DFT results

| compound | space group | theory | result |
|---|---|---|---|
| C8H10N8O4Zn2 | C2/c | r2SCAN+rVV10 | V_zz(Zn) 3.49 ×10²¹ V/m²; quadrupole asymmetry parameter for zinc 0.73; magnitude of e²qQ/h at the Zn site 10.3 MHz; Zn NQR frequency ν_NQR (highest line) 2.85 MHz |
| holmium ruthenium boride (Ho2RuB6) | Pbam, orthorhombic | r2SCAN | V_zz(Ru) -3.17 ×10²¹ V/m²; quadrupole asymmetry parameter for ruthenium 0.19; magnitude of e²qQ/h at the Ru site 35.2 MHz; Ru NQR frequency ν_NQR (highest line) 10.5 MHz |